Y2Au3Sn2 (R-3m, No. 166)
functional: DFT (r2SCAN)
permittivity at 633 nm (ε1): -3.1
permittivity at 633 nm (ε2): 25

MgAg4Ga3 (C2/m, No. 12)
functional: DFT (r2SCAN)
permittivity at 633 nm (ε1): -23
permittivity at 633 nm (ε2): 13

ZrAgInSn (Pmmm, No. 47)
functional: DFT (r2SCAN)
permittivity at 633 nm (ε1): 3.9
permittivity at 633 nm (ε2): 26

SrGaGe (P63/mmc, No. 194)
functional: DFT (r2SCAN)
permittivity at 633 nm (ε1): 9.2
permittivity at 633 nm (ε2): 13

CaRu2Al9 (P6/mmm, No. 191)
functional: DFT (r2SCAN)
permittivity at 633 nm (ε1): 20
permittivity at 633 nm (ε2): 29

LaY5Al4 (P4/mmm, No. 123)
functional: DFT (r2SCAN)
permittivity at 633 nm (ε1): -3.2
permittivity at 633 nm (ε2): 27

Pd5Cu2Ga (Pbam, No. 55)
functional: DFT (r2SCAN)
permittivity at 633 nm (ε1): -8.1
permittivity at 633 nm (ε2): 17

LaRh5SbP2 (P4/mmm, No. 123)
functional: DFT (r2SCAN)
permittivity at 633 nm (ε1): 4.2
permittivity at 633 nm (ε2): 18